Computed values

| formula | symmetry | case | theory | remark | result |
|---|---|---|---|---|---|
| the reaction CH3C(CH3)N* → CH3C(CH2)N* + H* on Si-terminated TaSi2(10-12) | - | - | r2SCAN+rVV10//rev-vdW-DF2 | the same calculation in rev-vdW-DF2 missed its lab check | activation barrier from the adsorbed reactant 1.24 eV |
| SF6 adsorbed on bare cubic TaN(100), distorted | - | coverage 0.65 per nm², reacted: split into SF2 (on Ta) and 4 × F (on Ta), 4 S-F bonds opened | r2SCAN+rVV10 | this method missed its lab check; the thin slab distorts; the surface is metastable, as it has a lower form | reactive adsorption energy from the gas (negative if exothermic) -11.34 eV |
| silicon-I | - | Zr<sub>Si</sub>, charge 0, atom: Si with 3 Si at 2.31 to 2.40 Å and 1 Zr at 2.55 Å, 2.5 Å from the defect | HSE06 ΔSCF on r2SCAN geometries | such values missed their lab check; one k-point can split like atoms by about 0.3 eV; the frozen core may make Si's shifts 10 to 20% too large | core-level Si 2p binding-energy shift (relative to the perfect crystal) -0.69 eV |
| amorphous SiO2 with 4.1 OH per nm² | - | full inhibitor layer of dichlorodimethylsilane (bound by SiMe2Cl2 + H* → SiC2H6Cl* + HCl), 1.45 nm² cell, 2.8 molecules per nm² | HSE06-D3(BJ)//r2SCAN+rVV10 | r2SCAN+rVV10 missed its lab check on layers' densities and losses; one patch of a glass that a learned potential made; the slab has a lower form; this layer may not form | mean reaction energy per molecule -0.41 eV; reaction energy of putting back the most weakly held molecule -0.35 eV |
| ZrHCl<sub>2</sub> + H⁻ channel of DEA to gaseous ZrH<sub>2</sub>Cl<sub>2</sub> | - | - | B2GP-PLYP-D3(BJ)//ωB97X-D3(BJ) | not checked against measurements | thermochemical threshold energy at 0 K 2.41 eV |
| polar orthorhombic (Pca21) HfO2 with uncompensated vacancies on 3.12% of the O sites | - | (001) film at -2% biaxial strain, Hf32O62 cell, single domain, axis 1 the long one and 3 along the polarization as counted from fluorite | LDA | not checked against measurements | elastic constant C11 474 GPa; elastic constant C22 406 GPa; elastic constant C33 406 GPa; elastic constant C23 151 GPa; elastic constant C13 154 GPa; elastic constant C12 213 GPa |
| wurtzite BeO | P63mc | S on O's site, neutral | GGA-PBEsol | - | distance from S to Be (the 3 nearest Be) 1.90 Å; stretching force constant between S and Be (the 3 nearest Be) 12.2 eV/Å²; distance from S to Be (the 4th nearest Be) 1.93 Å; stretching force constant between S and Be (the 4th nearest Be) 10.2 eV/Å² |
| wurtzite InN | P63mc | Zn on In's site, with the pure elements as reservoirs | r2SCAN with HSE06 band edges | an unsure finite-size correction; not checked against measurements | formation energy with Fermi level in mid gap 1.90 eV; most stable charge with Fermi level in mid gap -1 e |
| the reaction iPr-dad* → CH3CH(CH3)NCHCHNC(CH3)CH3* + H* on Al/Ni-terminated NiAl(110) | - | iPr-dad: 1,4-diisopropyl-1,4-diazabutadiene | rev-vdW-DF2 | - | C-H distance in the transition state (breaking bond) 1.78 Å; magnitude of the transition state's imaginary frequency (rigid slab) 428 cm-1; net Bader charge on the adsorbate in the transition state -1.35 e; zero-point correction to the forward barrier -0.19 eV |
| clean W(110) | - | reaction nPrCOOH → C4H7O* + O* + H* (in which further bonds part too; nPrCOOH = butanoic acid), supercell area of 1.13 nm² | r2SCAN+rVV10 | not checked against measurements; other bonds change too | reaction energy (from the separated reactants to the adsorbed products, with the surface annealed) -5.19 eV |
| reaction 3 MoO2Br2(g) + 5 Si2Cl6(g) + 15 H2(g) → Mo3Si(s) + 3 SiBr2(g) + 6 SiO(g) + 30 HCl(g) | - | - | ωB97M(2) with measured sublimation enthalpies and rev-vdW-DF2's formation energy of the solid | the same calculation in ωB97M-V missed its lab check | reaction enthalpy at 298 K 28.61 eV |
| glassy InGaZnO<sub>4</sub> | - | Ga atom (bonded to 5 O; to 4 O without the defect; 3.28 Å from the defect) at an O vacancy (charge +2; the missing O was bonded to 2 Ga and 1 Zn; nearest metals Zn at 1.6 Å, Ga at 2.3 Å, Ga at 2.3 Å, Ga at 2.6 Å and Ga at 3.2 Å) | LAK on r2SCAN geometries | such values missed their lab check; a learned potential made the glass | quadrupole coupling C_Q of ⁷¹Ga -11.9 MHz |